Be1 K1 O4 P1 (Pna21, no. 33) / DFT-r2SCAN / shear modulus 40 GPa / Young's modulus 98 GPa
zirconium copper oxide Zr4CuO2 (Cmcm, no. 63) / DFT-PBEsol / shear modulus 80 GPa / Young's modulus 208 GPa
strontium selenide SrSe (F-43m, no. 216) / r2SCAN+rVV10 / shear modulus 3.6 GPa / Young's modulus 10.5 GPa
Bi2InTe4 (R-3m) / r2SCAN+rVV10 / shear modulus 14 GPa / Young's modulus 37 GPa
NaMnCl3 (R-3) / r2SCAN+U+rVV10 / shear modulus 14 GPa / Young's modulus 36 GPa
intermetallic Ru3Ir7 (C2/m, no. 12) / DFT-r2SCAN / shear modulus 247 GPa / Young's modulus 606 GPa
Al6 Cd4 O12 S1 (I-43m, no. 217) / DFT-r2SCAN / shear modulus 35 GPa / Young's modulus 94 GPa
Mn6AlSi (P4/mmm) / DFT-r2SCAN / shear modulus 87 GPa / Young's modulus 213 GPa